monoclinic NbV2Ga2 (C2/m, no. 12), neutral vanadium-site vacancy (v(V)), 30-atom host supercell, chemical potentials taken from the elemental phases | HSE06 (remark: doubtful: it includes the strain energy of another functional's geometry) | ΔEf: 2.60 eV